Computed values

ScBi2S4Cl (space group C2/m), (010) surface, 5.9 Å film by r²SCAN+D3(BJ)-ATM => valence band maximum below the vacuum level 5.67 eV